First-principles data

Compound	Symmetry	System	Functional	Remark	Classical electron trapping barrier from configuration-coordinate potential energy curves, defect charge 0 before capture [eV]
monoclinic hafnium oxide	No. 14	Cu interstitial, spin-polarized, total moment 1 μB at charge state 0 and 0 μB at charge state -1	HSE06	one charge is never the lowest (negative U); from an extrapolated curve; such barriers missed their lab check, and real ones can be far lower	0.00